Within PBEsol, the (010) surface plane of Mg2Zn3S4Se [Imm2, No. 44] (7.8 Å film) is found to have an ionization potential (IP) of 5.99 eV.

The (110) surface of Zr2TiNbN4 [P4mm] (4.4 Å film) was studied in r2SCAN, where its work function equals 2.70 eV.

Within r²SCAN-L, CdHg2Mg2S4Se [Imm2, No. 44] is found to have a near-Fermi-level density of states (DOS, window half-width ≈ 0.4 eV) of 0.208 states/eV per atom.

Within r2SCAN, a (11-20) film of ScMoC2 (about 8 Å thick (on the ordered crystal's own axes), with Y for the outermost Sc) is found to have a magnetization M of 0.14 μB per atom.

Within HISS, the (010) surface plane of In5NP3As [Cm, No. 8] (4.0 Å film) is found to have a calculated lowest direct band-gap energy E_dir of 2.823 eV.

Within sX-LDA, Ca2ZnNBi [P4/mmm, No. 123] is found to have a calculated band gap of 0.00 eV.

Within HSE06, the (11-20) surface plane of NiCu4Al2 [R3m, No. 160] (5.3 Å film) (remark: doubtful: it includes the strain energy of another functional's geometry) is found to have a specific surface energy of 1.42 J m⁻².

Within PET-OMat-S+D3(BJ) (machine-learned potential), Sn2SSe3 [Pmn2_1, No. 31] is found to have an isotropic shear modulus μ (Hill approximation) of 20.87 GPa, an isotropic Young's modulus in the Voigt–Reuss–Hill (VRH) scheme of 52.53 GPa and a Poisson's ratio (Hill) of 0.259.

A neutral vacancy on the Zn sublattice (V(Zn)) in CaCu2Zn2 [I4/mmm, No. 139] (25-atom cell, from the pure elements) was studied in PBEsol, where its defect formation enthalpy ΔHf equals 0.93 eV.

In replacing Al (In(Al)) (site 1 of 2) in Co2NiCuAl4 [Amm2, No. 38] (1 in 16) was studied in optB88-vdW, where its near-Fermi-level density of states (DOS, window half-width ≈ 0.4 eV) equals 0.503 states/eV per atom.

The (101) surface plane of Sr5Mg4Zn [P4/mmm, No. 123] (8.0 Å film) was studied in PBEsol, where its specific surface energy equals 0.58 J m⁻².

Within HSE06, Cr replacing Si (Cr(Si)) in stishovite (silica) (1 in 16) is found to have a cell parameter a of 4.192 angstrom, a c of 2.678 angstrom, an average nearest-neighbor distance at the 6-coordinate dopant site of 1.858 angstrom and a relative variation of the volume per atom of 1.184 %.

Within HSE06, the (10-10) surface plane of La3FeGa3Ge2 [P-62m, No. 189] (18.5 Å film) is found to have a near-Fermi-level density of states (DOS, window half-width ≈ 0.2 eV) of 0.184 states/eV per atom.

A neutral F vacancy in BaAlSiF [P4/nmm] (32-atom cell, from the pure elements) was studied in r2SCAN, where its defect formation enthalpy ΔHf equals 5.71 eV.

Within BLYP, the (001) surface plane of AuCu3Al2 [I4_1/amd, No. 141] (11.5 Å film) (remark: doubtful) is found to have a near-Fermi-level density of states (DOS, window half-width ≈ 0.2 eV) of 0.377 states/eV per atom.

The (010) surface plane of KTlCu2Cl4 [I222, No. 23] (11.0 Å film) was studied in r2SCAN, where its EA equals 2.87 eV.